Computed values

DFT (PBEsol) run on low-cristobalite SiO₂(101) (single-silanol coverage: 4.9 nm⁻²), band of the Si-O stretch of OH bonded to Si (mixed with the bend of OH bonded to Si; motion of the slab's own bonds; 5 modes per cell) at the reacting site before the step O-H* + HfCp(NMe2)3 → O-Hf(NMe2)3* + CpH, cell covering 1.6 square nanometres (remark: not checked against measurements; rough, from few k-points) finished: IR band intensity per simulation cell (sum over both field directions parallel to the surface) = 610 km/mol